DFT results

At the r²SCAN level, Ca2OTe (P4/nmm) shows an average volume per atom of 23 Å^3/atom.
According to r²SCAN+D3(BJ), HfMgO3 (R-3) (remark: without LO-TO splitting) has a highest-frequency Γ mode without LO–TO splitting of 682 cm-1.
According to HSE06, KSSb (P2_1/m) has a computed electronic band gap of 1.0 eV.
According to r²SCAN+D3(BJ), GaIn3Te4 (R3m) (remark: without LO-TO splitting) has a highest-frequency Γ mode without LO–TO splitting of 243 cm-1.
When MgO (Fm-3m) is measured, the band gap is 8.0 eV (rock-salt, approximate value). At the DSH level, MgO shows a computed electronic band gap of 8.3 eV.
At the r²SCAN+rVV10 level, CaNa2S2 (P-3m1) shows a computed electronic band gap of 3.6 eV.
According to HISS, Ca2PdZn2 (Immm) has an average volume per atom of 23 Å^3/atom.
At the HSE06 level, Al3As3GaP (Cm) ((010) in-plane biaxial strain of -1%) shows a computed electronic band gap of 2.0 eV.
According to r²SCAN, AgB2Ir2Sc (Cmmm) has a DOS near EF (about ±0.2 eV) of 0.426 states/eV per atom.
According to PBEsol, MgMoN2 (P6_3/mmc) (-1% [0001] uniaxial strain) has a strain energy of 1.694 meV atom⁻¹ and a uniaxial stress (tension positive) of -5.181 GPa.
According to PET-MAD-S 1.6 (machine-learned potential), FrLuS2 (P63/mmc) has a formation enthalpy of -2.0 eV per atom.
According to LDA, PtS3Se3Sn2 (Cm) (external pressure of 2 GPa) (remark: doubtful: it relaxed to a cell whose proportions differ from the given one's by over 8%) has an average volume per atom of 21 Å^3/atom.